DFT results

| Compound | Symmetry | Case | Method | Remark | Result |
|---|---|---|---|---|---|
| InGaZnO<sub>4</sub> quenched into the amorphous state at 3 K ps⁻¹ | - | Ga atom (with a share of the trapped electrons; neighbours O at 1.88, 1.93 and 1.96 Å; nearest metal Zn at 2.66 Å; 1.68 Å from the defect) at an O vacancy (charge 0; the missing O was bonded to 1 Ga and 2 Zn; nearest metals Zn at 1.5 Å, Ga at 1.7 Å, Zn at 1.9 Å, Zn at 3.2 Å and Zn at 3.5 Å) | r²SCAN ΔSCF | not checked against measurements; a learned potential made the glass | Ga 2p chemical shift in binding energy, referenced to the average of all Ga sites in the defect-free film -0.67 eV |
| hexagonal GaN | - | (Va<sub>Ga</sub>–H<sub>i</sub>) defect complex, charge -2, atom: Ga with 4 N at 1.86 to 2.00 Å, 3.1 Å from the defect | PBEsol ΔSCF on r²SCAN geometries | such values missed their lab check, which had only other elements | Ga 2p core-electron binding energy shift (ΔCEBE) relative to the pristine lattice -1.06 eV |
| amorphous In-Ga oxide (In:Ga = 1:1) | - | Ga atom (neighbours O at 1.88, 1.91, 1.91, 1.93 and 1.94 Å; nearest metal Ga at 2.92 Å), defect-free, quenched sample 3 | LAK ΔSCF on r²SCAN geometries | not checked against measurements; a learned potential made the glass | Ga 2p chemical shift in binding energy, referenced to the average of all Ga sites in the defect-free film -0.03 eV |
| β-Ga2O3 | C2/m | interstitial Ga, charge +1, atom: Ga with 4 O at 1.95 to 2.04 Å and 1 Ga at 2.26 Å, part of the defect | HSE06 ΔSCF on r²SCAN geometries | such values missed their lab check, which had only other elements | Ga 2p core-level shift with respect to the site-averaged pristine bulk value -0.40 eV |